Formula  Space group  Case  Functional  Remark  Result  expt.
NbVO5 (010) surface  Cm, no. 8  7.4 Å film  PBE0+D3(BJ)-ATM  -  electron affinity 4.3 eV  -
Co2NiSi6 (11-20) surface  P-3m1, no. 164  7.5 Å film  rev-vdW-DF2  -  work function 5.2 eV  -
B27 TiSi (001) surface  -  12.5 Å film  DFT-r2SCAN  -  work function 4.1 eV  -
2H-CuInO2  P63/mmc  neutral Cu vacancy, 32-atom cell  DFT-PBEsol  -  largest spin moment on one atom 0.129 μB  -
anti-Ruddlesden-Popper Sr4Sb2O  I4/mmm  Bi substituting for Sr (14-fold site), 5% Bi  DFT-PBE  -  net spin moment of the cell 0.965 μB; largest spin moment on one atom 0.461 μB  -
baddeleyite (ZrO2)  -  (100) surface, 5.1 Å film  revPBE  doubtful: it includes the strain energy of another functional's geometry  surface energy 1.2 J/m2  ZrO2 (monoclinic, P21/c): mean surface energy = 3.4 J/m² (surface enthalpy, anhydrous surface, averaged over facets, calorimetry on nanoparticles)
GaAlB4N6  P3m1, no. 156  -  DFT-PBE  -  lattice constant a 2.769 Å; lattice constant c 13.82 Å  -
Ga2AlPAs2  Imm2  (010) surface, 6.0 Å film  DFT-PBE  -  mean distance to the nearest neighbour 2.422 Å; distance between the film's outermost nuclei 4.463 Å; shortest distance between two atoms 2.401 Å  -
InGa3TeSe3  P3m1  S substituting for Se (site 3 of 3), 1 in 12  DFT (LDA)  -  calculated gap between filled and empty levels 0.131 eV  -
LaMo6S8  R-3, no. 148  neutral La self-interstitial (La_i), 30-atom cell  DFT-PBEsol  doubtful: the average over energy may be far from the value at the Fermi level itself, and can even change the other way  density of states within about 0.4 eV of the Fermi level 0.154 states/eV per atom  -
L12 Fe3Ni  Pm-3m, no. 221  -  DFT (LDA)  -  net moment 1.4 μB/atom  -
GeSi5C6  P3m1, no. 156  neutral C vacancy defect (v_C) (site 1 of 6), 48-atom cell, from the pure elements  SevenNet-0 (machine-learned potential)  -  defect formation energy 1.1 eV  -
LiCu3  I4/mmm, no. 139  neutral Li vacancy defect (v_Li), 32-atom cell  DFT-PBE  doubtful  density of states within about 0.4 eV of the Fermi level 0.324 states/eV per atom  -
TiNiSi2  P4/mmm, no. 123  -  DFT (LDA)  -  energy of formation -0.6 eV/atom  -
tetragonal rutile SnO2 (100) surface  -  4.8 Å film  HSE06@PBE  -  electron affinity 6.1 eV  SnO2 (rutile, P42/mnm): electron affinity = 4.5 eV (approximate, from conduction band minimum versus vacuum)
AlAs  Imm2, no. 44  Sn dopant on an Al site (Sn_Al), under -1.5% of biaxial strain in the (110) plane, 1 in 16  DFT-PBEsol  doubtful  net spin moment of the cell 0.401 μB; largest spin moment on one atom 0.045 μB  -